DFT results

1. wurtzite Ga0.67Sc0.33N(0001) film sandwiched between Rh-terminated RhAl(001) electrodes under short-circuit conditions, abrupt-interface single-domain slab with 8 cation planes, minority cations forming ordered zigzag chains, film lattice imposed in plane on CsCl-type RhAl: r²SCAN+rVV10 (remark: not checked against measurements) out-of-plane zero-field polarization of the structure in the film's middle (counted from the layered hexagonal structure) 112.8 μC/cm², electric displacement field in the film's middle 111.2 μC/cm², out-of-plane strain in the film's middle (relative to the bulk at the same in-plane lattice) -0.2 %, mean out-of-plane polar cation-anion offset in the bulk 0.58 Å
2. wurtzite Al0.67Sc0.33N(0001) film sandwiched between Ti-terminated TiN(111) electrodes under short-circuit conditions, 8 cation planes thick, ordered alloy with zigzag chains of the rarer cation, rock-salt TiN strained to fit the film, abrupt single-domain model, with 1 N removed and 1 O added for each outermost cation at its top interface, polarized away from the top interface: r²SCAN+rVV10 (remark: not checked against measurements; the electrode is strained by up to 5.6%) out-of-plane zero-field polarization of the structure in the film's middle (counted from the layered hexagonal structure) 110.6 μC/cm², electric displacement field in the film's middle 112.6 μC/cm², out-of-plane strain in the film's middle (relative to the bulk at the same in-plane lattice) 0.4 %
3. shorted FeCAP made of (001)-oriented Pca21 Hf0.5Zr0.5O2 and Mo(110) electrodes, 8 cation planes thick, ordered alloy, bcc Mo strained to fit the film, abrupt single-domain model, polarization counted from cubic fluorite, with Hf in place of all the outermost cations at its top interface, polarized away from the top interface: r²SCAN+rVV10 (remark: not checked against measurements) out-of-plane zero-field polarization of the structure in the film's middle (counted from cubic fluorite) 55.1 μC/cm², electric displacement field in the film's middle 55.3 μC/cm², out-of-plane strain in the film's middle (relative to the bulk at the same in-plane lattice) -0.1 %, mean out-of-plane polar cation-anion offset in the bulk 0.29 Å
4. shorted FeCAP made of (001)-oriented Pca21 HfO2 and W(110) electrodes, 8 cation planes thick, bcc W strained to fit the film, abrupt single-domain model, polarization counted from cubic fluorite, with 1/2 O removed and 1/2 N added for each outermost cation at its top interface, polarized away from the top interface: r²SCAN+rVV10 (remark: not checked against measurements) out-of-plane zero-field polarization of the structure in the film's middle (counted from cubic fluorite) 59.4 μC/cm², electric displacement field in the film's middle 60.9 μC/cm², out-of-plane strain in the film's middle (relative to the bulk at the same in-plane lattice) -0.3 %, mean out-of-plane polar cation-anion offset in the bulk 0.29 Å
5. Mo(110)/wz-Al0.67Sc0.33N(0001)/Mo(110) heterostructure under short-circuit conditions, 8 cation planes thick, ordered alloy with zigzag chains of the rarer cation, bcc Mo strained to fit the film, abrupt single-domain model, with Al in place of the metal of the electrode's first plane at its top interface, polarized toward the top interface: r²SCAN+rVV10 (remark: not checked against measurements; an electrode reconstructed) out-of-plane zero-field polarization of the structure in the film's middle (counted from the layered hexagonal structure) 108.7 μC/cm², electric displacement field in the film's middle 109.6 μC/cm², out-of-plane strain in the film's middle (relative to the bulk at the same in-plane lattice) 0.5 %
6. metal-ferroelectric-metal stack of (111)-oriented Pca2_1 Hf0.5Zr0.5O2 and Rh(111) electrodes at zero bias, film thickness 10 cation planes, chemically ordered alloy, face-centered cubic rhodium strained in-plane to match the film, atomically sharp interfaces, single-domain state, P measured from cubic fluorite: r²SCAN+rVV10 (remark: not checked against measurements) out-of-plane zero-field polarization of the structure in the film's middle (counted from cubic fluorite) 32.9 μC/cm², electric displacement field in the film's middle 33.1 μC/cm², out-of-plane strain in the film's middle (relative to the bulk at the same in-plane lattice) 0.0 %, mean out-of-plane polar cation-anion offset in the bulk 0.17 Å
7. FE KNbO3 (tetragonal, P4mm, (001) orientation) between the Ni-terminated faces of two NiAl(001) electrodes shorted together, 16 cation planes thick, ending in NbO2 below and KO above, CsCl-type NiAl strained to fit the film, abrupt single-domain model, polarized toward the top interface, reached by spontaneous reversal from the opposite polarity: r²SCAN+rVV10 (remark: not checked against measurements; carriers spilled into the film in r2SCAN+rVV10, so barriers and fields reflect a pinned band edge, not the interface) out-of-plane zero-field polarization of the structure in the film's middle 35.8 μC/cm²
8. a shorted capacitor of wurtzite AlN (0001) between V(111) electrodes, 8 cation planes thick, bcc V strained to fit the film, abrupt single-domain model: r²SCAN+rVV10 (remark: not checked against measurements; an electrode reconstructed) out-of-plane zero-field polarization of the structure in the film's middle (counted from the layered hexagonal structure) 134.7 μC/cm², electric displacement field in the film's middle 134.1 μC/cm², out-of-plane strain in the film's middle (relative to the bulk at the same in-plane lattice) 0.1 %